First-principles data

zinc peroxide (Pa-3) by r²SCANh -> computed Eg (direct) 4.20 eV, ρ_calc 5.64 g/cc, energy above the lowest-energy combination of other phases 225 meV atom⁻¹; vs expt.: density 5.6 g/cm³ (cubic, X-ray density, Z = 4)
Lu3NaO12Rb4Ta2 (P21212) by r²SCANh -> computed Eg (direct) 5.02 eV, ρ_calc 6.55 g/cc, energy above the lowest-energy combination of other phases 37 meV atom⁻¹
As2Te2W (R3m) by DFT-HSE06 -> computed Eg (direct) 1.44 eV
HLaTe (P-6m2) by DFT-HSE06 -> computed Eg (direct) 2.90 eV
Al2Cs4O6 (C2/m) by r²SCAN0 -> computed Eg (direct) 4.27 eV, ρ_calc 4.49 g/cc, energy above the lowest-energy combination of other phases 49 meV atom⁻¹
CsAl(CN2)2 (P4122) by DFT-HSE06 -> computed Eg (direct) 5.25 eV
Au2CuTe4V (P-42m) by DFT-HSE06 -> computed Eg (direct) 1.03 eV
AlAs4CuGeSi (I-4) by DFT-HSE06 -> computed Eg (direct) 0.52 eV, energy above the lowest-energy combination of other phases 28 meV atom⁻¹
Ga4GeIn4SiTe8 (P-4) by DFT-HSE06 -> computed Eg (direct) 1.63 eV
Ba2CuO6Ta (Fm-3m) by r²SCAN+U -> computed Eg (direct) 0.96 eV, computed band gap including spin-orbit coupling 0.89 eV
BaO (P63/mmc) by DFT-HSE06 -> computed Eg (direct) 3.48 eV, computed band gap including spin-orbit coupling 3.45 eV; vs expt.: BaO (Fm-3m): band gap 3.8 eV; BaO (NaCl type, Fm-3m): smallest direct gap 3.98 eV (single crystal, 2 K, direct gap at X point)
potassium triselenide (Cmc21) by DFT-HSE06 -> computed Eg (direct) 1.62 eV, computed band gap including spin-orbit coupling 1.49 eV